compound  symmetry  case  functional  remark  surface energy σ [J m-2]  lab value
Mg2SnS3  P-3m1  (10-10) surface, 13.1 Å film  PET-OMat-S (machine-learned potential)  -  0.63  -
NiCu2  Fm-3m  (111) slab, 12.7 Å thick film  PET-OMat-S (machine-learned potential)  -  1.18  -
hcp nickel  P6_3/mmc  (0001) slab, 6.1 Å thick film  LDA  -  2.41  Ni (Fm-3m): mean surface energy = 2.28 J/m²
Fe2PtNi  Pmmm  (110) slab, 8.5 Å thick film  LDA  doubtful: it includes the strain energy of another functional's geometry  2.41  -
rutile titanium(IV) oxide  P4_2/mnm  (001) slab, 5.8 Å thick film  r2SCAN  -  1.20  TiO2 (rutile, P42/mnm): mean surface energy = 2.2 J/m² (surface enthalpy)
Cu3Sn  P6_3/mmc  (0001) slab, 8.5 Å thick film  r2SCAN  -  1.03  -
B33 HfNi  Cmcm  (001) surface, 10.2 Å film  PBE  -  1.98  -
wurtzite aluminium arsenide  P6_3mc  (10-10) slab, 3.5 Å thick film  LDA  doubtful: it includes the strain energy of another functional's geometry  0.67  -
CdHg2SeTe2  P3m1  (11-20) slab, 9.2 Å thick film  r²SCAN+rVV10  doubtful: it includes the strain energy of another functional's geometry  0.28  -
potassium lutetium tetrafluoride (KLuF4)  R-3m  (11-20) slab, 3.9 Å thick film  PBEsol  -  0.26  -
FeNi2  Pmmm  (110) slab, 4.0 Å thick film  EAM (force field)  -  1.67  -
W2CoNi  Pmmm  (110) surface, 10.9 Å film  PBE  -  2.61  -
VTaO4  Cmmm  (100) slab, 13.1 Å thick film  PBEsol  -  0.99  -
PtNiSi2  Pmc2_1  (010) slab, 5.9 Å thick film  PET-OMAD-S (machine-learned potential)  -  2.21  -
ZrSi3O8  Cmmm  (100) slab, 9.1 Å thick film  PBEsol  -  1.18  -
K6Cl5Br  P2/m  (110) slab, 11.8 Å thick film  PBE  -  0.37  -
B27 titanium monosilicide  -  (010) slab, 10.9 Å thick film  PBE  doubtful: it includes the strain energy of another functional's geometry  1.93  -
CoB  Pnma  (001) surface, 5.8 Å film  r2SCAN  doubtful: it includes the strain energy of another functional's geometry  3.31  -
cesium sodium indium chloride (Cs2NaInCl6)  Fm-3m  (110) slab, 7.4 Å thick film  r2SCAN  -  0.23  -
FeSbAs  Pmn2_1  (100) slab, 7.5 Å thick film  PBE  doubtful  1.12  -
PbSnTe3  R3m  (11-20) slab, 6.5 Å thick film  PBE  -  0.22  -
AuLiTe4  P2/c  (010) slab, 8.8 Å thick film  PBE  doubtful: it includes the strain energy of another functional's geometry  0.17  -
LISe (LiInSe2)  Pna2_1  (010) slab, 17.1 Å thick film  r²SCAN+rVV10  -  0.53  -
LuYNi2In  Amm2  (010) surface, 7.7 Å film  PBE  doubtful: it includes the strain energy of another functional's geometry  1.52  -
t-tellurium  -  (0001) slab, 4.0 Å thick film  r²SCAN+D4  doubtful: it includes the strain energy of another functional's geometry  0.52  -
baddeleyite-type hafnium dioxide  -  (010) slab, 7.7 Å thick film  LDA  doubtful: it includes the strain energy of another functional's geometry  3.06  -
t-zirconium oxide  -  (101) slab, 14.7 Å thick film  r2SCAN  -  1.26  ZrO2 (tetragonal, P42/nmc): mean surface energy = 0.9 J/m² (nanostructure, surface enthalpy, nanocrystalline samples, area from XRD crystallite size, oxide melt solution calorimetry)
GaAlAsP  Cm  (010) slab, 5.9 Å thick film  r²SCAN+D4  -  1.04  -
TaNbCN  P3m1  (11-20) surface, 9.0 Å film  PBEsol  -  3.34  -
PbZrS3  Pnma  (010) slab, 3.7 Å thick film  PBEsol  doubtful: it includes the strain energy of another functional's geometry  0.45  -
B33 ZrNi  -  (001) slab, 10.2 Å thick film  PBEsol  doubtful: it includes the strain energy of another functional's geometry  2.35  -
WRuO4  Cmmm  (100) surface, 10.2 Å film  PBE  -  1.50  -